LAK on r²SCAN geometries predicts that an O atom (neighbours Zn at 2.08 Å (which has 4 O), In at 2.12 Å (5 O), In at 2.16 Å (4 O), In at 2.19 Å (6 O); 2.91 Å from the defect) at an O vacancy (charge +1; the missing O was bonded to 3 In and 1 Ga; nearest metals Ga at 1.7 Å, In at 2.2 Å, In at 2.5 Å, In at 2.9 Å and In at 3.4 Å) in amorphous In-Ga-Zn oxide (In:Ga:Zn = 3:1:1) (remark: not checked against measurements; a learned potential made the glass; this form is never the stable one in HSE06) has a Fermi contact coupling A$_{iso}$ of ¹⁷O of -42.4 MHz, an oxygen-17 principal hyperfine parameter A of smallest magnitude of -31.7 MHz, a ¹⁷O hyperfine coupling A$_{yy}$ (intermediate-magnitude principal value) of -32.0 MHz and a largest-magnitude principal value of the ¹⁷O hyperfine tensor of -63.4 MHz. DFT-LDA gives polar orthorhombic (Pca21) ZrO$_{2}$ with Gd on 6.25% of the cation sites and compensating vacancies on 1.56% of the O sites ((001) thin film, in-plane biaxial strain +2%, one Zr$_{30}$Gd$_{2}$O$_{63}$ quasirandom supercell, homogeneous ferroelectric switching along the Pbcm path in which O²⁻ penetrates the cation planes) (remark: not checked against measurements) a barrier height for polarization switching of 140.8 meV per formula unit, an energy offset of the reversed-polarization state from the starting state, without dopant migration of 12.9 meV per formula unit and a switched charge density along c divided by two (P$_{s}$) of 67.9 μC cm⁻². r²SCAN-D4//ωB97X-D3(BJ) predicts that gaseous IrCl4 (name: iridium tetrachloride) (remark: not checked against measurements) has a VIE of 10.33 eV, an adiabatic ionization energy of 9.23 eV, a vertical EA of 3.98 eV, an adiabatic electron affinity (AEA) of 4.14 eV and a VDE (anion) of 4.21 eV. DD-PBE0 on HSE06 geometries predicts that Mg$_\text{Hf}$ in baddeleyite-type HfO$_{2}$ (charge -1, spin 1/2, about C1 symmetry, nucleus: Mg with 6 O at 2.02 to 2.25 Å, part of the defect, 2.17 Å from the atom with the most spin) (remark: this charge is never the stable one; the isotropic part lacks core polarization) has a ²⁵Mg Fermi contact term a$_{iso}$ of 1.95 MHz and an anisotropic ²⁵Mg hyperfine coupling constant b (A∥ = a + 2b) of -0.25 MHz. r²SCAN+rVV10//rev-vdW-DF2 predicts that surface-bound OH on the mixed Si/Ti-terminated (0001) plane of Ti$_{5}$Si$_{3}$ (slab cell with a surface area of 1.44 nm²) (remark: not checked against measurements; the surface itself rearranges; run without spin, with rev-vdW-DF2's change with spin added; the program warned about an electronic state) has an average formation energy per adsorbate at a coverage of 10.4 nm⁻², relative to gas-phase H$_{2}$O and H$_{2}$ of -1.30 eV and an average formation energy per adsorbate at a coverage of 14.6 nm⁻², relative to gas-phase H$_{2}$O and H$_{2}$ of -1.12 eV. RPBE//rev-vdW-DF2 gives the (310) surface of CoSi (space group P2$_{1}$3, #198) (outer planes as cut: Si/Co/Si/Co at depths of 0.0/0.1/0.4/0.6 Å) (remark: not checked against measurements) a workfunction of 4.46 eV. Experimentally, CoSi (P213) has a work function of 4.87 eV (polycrystal). DFT (PBEsol) predicts that diffusion of the Al vacancy along the coincidence interface of NiAl(110) with Ta-terminated WC-type TaN(0001) (13:20 coincidence cell, rotation angle 16.1°, TaN strained by 1.5% and -0.6%) (remark: the same calculation in r2SCAN missed its lab check; an idealized interface; may depend on the cell's width) has an activation energy for migration along [001] of 2.39 eV, an activation energy for migration along [1-10] of 2.39 eV, a lowest-direction migration energy relative to bulk of 0.49 eV and a migration barrier in the easiest direction minus the bulk's, plus the segregation energy of -0.79 eV. r²SCAN+rVV10 gives Ba-substituted m-phase Hf$_{0.5}$Zr$_{0.5}$O$_{2}$ (P21/c) with a Ba cation fraction of 6.25% and a compensating O-vacancy fraction of 3.12% (epitaxially strained to the (001) plane of the polar phase at -2% biaxial strain, in its own lowest-energy orientation, single Hf$_{15}$Zr$_{15}$Ba$_{2}$O$_{62}$ SQS) an average Bader charge of Ba of 1.53 e, an average Bader charge of Hf of 2.71 e, an average Bader charge of Zr of 2.66 e and an average Bader charge of O of -1.35 e. HSE06 hybrid DFT predicts that amorphous indium zinc oxide (1:3 In:Zn) with one O replaced by N (for E$_{F}$ at the conduction band minimum and ½N$_{2}$ and ½O$_{2}$ reservoirs, at the oxygen site formerly bound to zinc at 1.92 and 2.15 Å and indium at 2.17 and 2.43 Å) (remark: a learned potential made the glass; not checked against measurements, and a related check on crystals missed; one site in one model) has a defect formation energy E^f[X^q] for q = +1 of 5.43 eV. ωB97X-D3(BJ) gives the gas-phase addition MoOCl3 + SiH4 → Mo(SiH3)(OH)Cl3 a Δ$_{r}$S(298 K, 1 bar) of -143.5 J/(mol K) and a ΣZPE(products) − ΣZPE(reactants) of 11.3 kJ/mol. r2SCAN meta-GGA predicts that an In atom (bonded to 6 O; 2.87 Å from the defect) at interstitial H (charge +1; as a hydroxyl; nearest metals In at 2.6 Å, Ga at 2.6 Å, In at 2.6 Å, Ga at 2.6 Å and In at 2.9 Å) in amorphous multicomponent oxide with In, Ga and Zn cations in a mole ratio of 2:1:1 (remark: such values missed their lab check, which had only other elements; a learned potential made the glass; includes a lasting rearrangement of the glass) has a quadrupole coupling constant C_Q of ¹¹⁵In of -156 MHz and an asymmetry η$_{Q}$ of the quadrupole coupling tensor of 0.79. DFT (PBEsol) predicts that the band of the O-H stretch of OH bonded to two In (one mode per cell) at the reacting site before the step O-H* + MoO2Cl2 → O-MoO2Cl* + HCl on hydroxyl-bearing (111) face of In$_{2}$O$_{3}$ (bixbyite structure) with 3.4 OH per nm² in bridging sites (1.8 nm² per periodic cell) (remark: not checked against measurements) has a surface-normal component of the infrared intensity per cell of 15 km/mol. r2SCAN meta-GGA gives the Σ3 (110) twist grain boundary in bcc Ta a min. Ta-Ta interatomic distance, d$_{min}$ of 2.81 Å. LDA on r²SCAN+rVV10 geometries gives a shorted Hf$_{0.5}$Zr$_{0.5}$O$_{2}$ FeCAP (Pca21 phase, (001) orientation) with IrAl(110) on both sides (8 cation planes thick, ordered alloy, CsCl-type IrAl strained to fit the film, abrupt single-domain model, polarization counted from cubic fluorite, polarized from bottom to top, with one O vacancy in the outermost layer at the bottom interface, one per 79 Å², neutral cell) (remark: not checked against measurements) an uncorrected E$_{form}$ per vacancy with μ set by O$_{2}$ at 0 K of 3.58 eV. HISS + one-dimensional multiphonon theory with HSE06 coupling predicts that V$_\text{O}$ in A-La$_{2}$O$_{3}$ (O site, CN = 6 (La), d$_{avg}$ = 2.73 Å, M = 1 μB (q = +1), 0 μB (q = 0)) (remark: other routes probably dominate; such values missed their lab check badly, and real capture can be far faster) has a direct non-radiative multiphonon capture cross-section for electrons at room temperature, defect initially in charge state +1 of 1.2e-15 cm². LAK on r²SCAN geometries gives an H atom (neighbours Zn at 1.58 Å (which has 3 O); nearest O at 2.48 and 2.55 Å) at interstitial H (charge -1; as H on metal; nearest metals Zn at 1.6 Å, Ga at 2.2 Å, Ga at 2.4 Å, Ga at 2.9 Å and Ga at 3.0 Å) in Ga-Zn-O in the amorphous phase (Ga:Zn at. ratio 1:1) (remark: such values missed their lab check, which had only other elements; a learned potential made the glass; usually not the lowest form at this charge) a ²H C_Q of 0.068 MHz and an asymmetry η$_{Q}$ of the quadrupole coupling tensor of 0.25.